We ran rev-vdW-DF2 on O/Ir(111) (least tightly bound of 3 adsorbed O per cell (5.2 per nm²), on its energetically most favorable site, with the others kept on the surface) and found that its vibrational frequency of O in the fixed host (lowest of three modes) is 337 cm⁻¹, its vibrational frequency of O in the fixed host (middle of three modes) is 340 cm⁻¹ and its vibrational frequency of O in the fixed host (highest of three modes) is 508 cm⁻¹.

When an O atom (bonded to 4 In; 3.41 Å from the defect) at an O vacancy holding one H (charge +1; as H on metal; the missing O was bonded to 2 In, 1 Ga and 1 Zn; nearest metals In at 2.0 Å, In at 2.2 Å, Zn at 2.5 Å, Ga at 2.8 Å and Zn at 3.6 Å) in In-Ga-Zn oxide (amorphous, 5:1:3 metal atomic ratio) is calculated with HSE06 on r2SCAN geometries (remark: such values missed their lab check; a learned potential made the glass; the structure isn't a minimum in HSE06), the quadrupole coupling C_Q of ¹⁷O is -1.04 MHz.

When an interstitial Ga solute atom in organically modified silicate glass (SiCOH) with two methyl groups to every three Si (charge state +2, averaged over the lowest-energy site in each cell) is calculated with r2SCAN (remark: the glass is a bond-switching model), the Bader charge of Ga is 1.41 e and the net spin moment is 1 μB.

We ran ωB97M-V//r2SCAN+rVV10 on the reaction [C6H6N]* + Ru(tmm)(CO)3 → [C6H6N]Ru(tmm)(CO)2* + CO (Ru(tmm)(CO)3 = tricarbonyl(trimethylenemethane)ruthenium) at a full inhibitor layer of aniline (bound by aniline → C6H6N* + H*; 1.4 per nm²) on dehydrated surface of amorphous SiO2 bearing strained, exposed Si centers and 1.4 free OH groups per square nanometer (surface cell area 1.45 nm²) (remark: not checked against measurements; an unconfirmed saddle; one patch of a glass that a learned potential made; the slab has a lower form) and found that its transition-state energy (relative to the separated reactants) is 1.00 eV and its activation barrier (from the adsorbed state) is 1.71 eV.

When one Mn atom on a free-standing graphene membrane with a H-terminated nanopore made by removing one six-membered ring, with 6 rim atoms bearing one H each is calculated with HSE06+rVV10 on r2SCAN+rVV10 geometries (remark: not checked against measurements; assumes that the spin changes freely), the barrier to pass through the sheet from where it lands is 2.01 eV.

We ran TASK on r2SCAN geometries on P63mc 4H-SiC with 0.781% substitution of Si by Ga (3.8×10²⁰ cm⁻³) (periodically repeated neutral dopants, h site coordinated by 4 C, r2SCAN lattice constants of the pristine host, site symmetry 3m, no SOC) (remark: not checked against measurements; another form is close in energy, and other methods may prefer it) and found that its shift of the valence band edge on doping (aligned at the host's cores) is 0.086 eV, its spectral weight kept by the valence band edge is 74 %, its share of the valence band edge on Ga is 3.4 %, its shift of the conduction band edge on doping (aligned at the host's cores) is 0.024 eV, its spectral weight kept by the conduction band edge is 99 % and its share of the conduction band edge on Ga is 0.3 %.

We ran r2SCAN + T-matrix and Boltzmann transport on substitutional Pt on the Si site in 4H-carborundum (4H structure, defect on Si_h with net charge -1 and 3 unpaired electrons, carrier scattering not included, 1e20 defects per cm³) (remark: this method missed its lab check on dopants that give free carriers; leaves out scattering by the defect's spin or reorientation) and found that its mean phonon-defect scattering rate from the mass change alone (2 THz) is 4.2 ns⁻¹, its mean phonon-defect scattering rate from the mass change alone (3 THz) is 54 ns⁻¹, its mean phonon-defect scattering rate from the mass change alone (4 THz) is 760 ns⁻¹, its mean phonon-defect scattering rate from the mass change alone (6 THz) is 130 ns⁻¹, its mean phonon-defect scattering rate from the mass change alone (8 THz) is 62 ns⁻¹ and its mean phonon-defect scattering rate from the mass change alone (12 THz) is 68 ns⁻¹.

When gaseous PO2F (name: fluorodioxophosphorus) is calculated with ωB97X-D3(BJ), the P-O distance (center to ligand) is 1.446 Å, the P-F distance is 1.541 Å, the F-P-O angle is 112 degrees and the O-P-O angle is 135 degrees.

We ran DD-RSH-CAM on substitutional H on the O site in m-zirconium oxide (4e Wyckoff site with mixed coordination by zirconium (3) and oxygen (1), ⟨d⟩ = 2.21 Å over all neighbours) (remark: this method missed its lab check on levels) and found that its emission width at 300 K (hole capture at charge 0) is 0.65 eV.

We ran r2SCAN+rVV10 on the etch step (*N)2(*NH)Si(CH3) + HF(g) → (*N)2SiF(CH3)···*NH2 (HF adding across the Si-N back bond (to *NH)) on (0001) surface of β-Si3N4 terminated by NH2 (6.0 nm⁻²) and NH (6.0 nm⁻²) (cell area 1.50 nm²) (remark: charges from the smooth valence density) and found that its Bader charge of the reacting Si atom at the transition state is 3.00 e, its Bader charge of the reacting N atom at the transition state is -1.85 e, its Bader charge of the reacting F atom at the transition state is -0.84 e and its Bader charge of the reacting H atom at the transition state is 0.54 e.

When antipolar orthorhombic (Pbca) HfO2 with Si on 9.38% of the cation sites (stress-free, one quasi-random Hf29Si3O64 cell) is calculated with HSE06 on r2SCAN+rVV10 geometries (remark: not checked against measurements), the calculated band gap (counting any defect levels) is 5.55 eV.

When N interstitial migration in cubic metallic rhodium in Fm-3m, #225 (path: the lowest for long-range travel) is calculated with r2SCAN (remark: the same calculation in PBEsol missed its lab check), the migration volume (positive if pressure raises the barrier) is 2.7 Å³, the slope of the migration barrier with tensile biaxial strain in the (111) plane (minimum over orientations) is -205 meV/%, the slope of the migration barrier with tensile biaxial strain in the (111) plane (maximum over orientations) is -24 meV/% and the slope of the migration barrier with tensile strain under uniaxial stress along [100] is -18 meV/%.